CrTi2ZrN4 (P2/m) by GGA-PBE => DOS within ~0.2 eV of EF 0.484 states/eV per atom, electron spin polarization in an energy window around EF 3.44 %, maximum local spin moment 1.808 μ_B